* C10H20O2 (space group P21): r²SCAN+SOC r2SCAN gap with SOC 6.14 eV
* shandite-type Pd3Tl2S2: r2SCAN bulk elastic modulus 61 GPa